First-principles data

- zinc blende GaP, interstitial C (C(i)), net charge +1, 1 unpaired e⁻, 1E20 defects/cc, free-carrier scattering omitted: r2SCAN + T-matrix and Boltzmann transport (remark: this method missed its lab check on dopants that give free carriers; the defect's scattering is probably a little low; leaves out scattering by the defect's spin or reorientation) lattice thermal conductivity at 300 K (free paths limited by boundaries to 20 nm) 6.03 W/(m K), lattice thermal conductivity at 300 K (free paths limited by boundaries to 100 nm) 12.0 W/(m K), lattice thermal conductivity at 300 K (free paths limited by boundaries to 1000 nm) 20.7 W/(m K)